First-principles data

Calculations on Cl6CsHoMg in P312 with r²SCAN+rVV10 yield a hole mass (in the ab plane) of 3.5 m_e.